{"compound": "orthorhombic ordered Ba₀.₈₁₂₅Ca₀.₁₈₇₅", "space_group": "Amm2", "method": "r2SCAN", "heat of formation [eV per atom]": -0.03}